Simulation summary

compound	symmetry	theory	result
pre-perovskite lead(II) titanate	-	r2SCAN	computed bandgap 2.64 eV
InSbSe	No. 12	r2SCAN	electronic dielectric permittivity ε$_{el}$ (r2SCAN meta-GGA) 14.06
Y$_2$Pd$_5$Au$_5$	No. 12	r2SCAN	G 40 GPa; modulus of elasticity in tension 110 GPa
PbTi$_2$O$_6$	No. 60	HSE06, of the electrons alone, at long wavelengths	birefringence Δn 0.125; refraction index 2.398